Within DFT (r2SCAN), Hf4AuC2N (space group No. 166) is found to have a total magnetic moment per atom of 0.00 μB/atom.

Mg4NiRh3 (space group No. 166) was studied in DFT (r2SCAN), where its calculated band gap equals 0.00 eV.

Within DFT (r2SCAN), Mg3HgO4 (space group No. 31) is found to have a mass loss as O2 in the first decomposition step of 4.7 %.

Na2BeSiO4 (space group No. 29) was studied in HISS, where its calculated electronic band gap at the HISS level equals 7.61 eV and its calculated HISS minimum direct gap minus fundamental gap equals 0.08 eV.